* CuBS2 (P21), +0.75% uniaxial strain along [001]: LDA directionally averaged hole effective mass (harmonic mean) 1.611 m0
* Rb2ZnSnTe4 (rubidium zinc tin telluride) (I-42m): PBEsol directionally averaged hole effective mass (harmonic mean) 0.651 m0, G_H 10.16 GPa, Young's modulus (Voigt–Reuss–Hill average) 25.85 GPa, second-order elastic constant C11 32.30 GPa, second-order elastic constant C12 12.27 GPa